Computed values

DFT (PBE) gives Pb$_4$SnSe$_5$ [No. 166] a length of lattice vector a of 4.375 Å and a lattice constant c of 53.60 Å.
DFT (PBEsol) predicts that Sn$_3$GeTe$_3$Se [No. 160] has a density ρ of 6.384 g/cm3, an avg. NN distance r$_{NN}$ of 2.887 Å, a length of lattice vector a of 8.660 Å, a lattice constant c of 10.70 Å, an average bond length from Te to its 6 closest atoms of 3.077 Å and an average bond length from Se to its 6 closest atoms of 3.072 Å.
DFT (PBEsol) gives a neutral vacant barium site in BaAg$_2$O$_2$ [No. 141] (30-atom cell) a theoretical widest gap in the density of states around E$_F$ of 1.811 eV and a theoretical E$_{LUMO}$ − E$_{HOMO}$ of 0.015 eV.
HSE03 predicts that a film, in (100) orientation, of MnCoF$_4$ (about 10 Å thick ({110} on the underlying tetragonal axes)) (remark: not the ground state) has an ionisation energy of 6.02 eV.
DFT (PBEsol) predicts that the (100) surface of Zn5S2Se2Te [Imm2] (8.0 Å film) has an ionisation energy of 5.24 eV.
revPBE predicts that a sheet of CrSiTe3 has a highest spin magnetic moment among all atomic sites of 2.885 μ_B.
r2SCAN meta-GGA predicts that Y$_2$AlSi$_2$ [No. 71] has a ΔH$_f$ of -0.79 eV/atom.
DFT (PBE) predicts that a (100) slab of Pb$_2$SSe [No. 129] (8.6 Å film) (remark: doubtful: it includes the strain energy of another functional's geometry) has a surface energy σ of 0.21 J/m².